First-principles data

When the aqueous [Y(C6H4O2)2(H2O)4]⁻ ion (square antiprismatic, singlet, ligand bound by 4 phenolic O; ligand, in any protonation state: catecholate) is calculated with B3LYP-D4/C-PCM with no outer waters, the shortest bond length from Y to the ligand's phenolic O is 2.262 Å, the longest bond length from Y to the ligand's phenolic O is 2.331 Å, the shortest bond length from Y to water is 2.469 Å and the longest bond length from Y to water is 2.565 Å.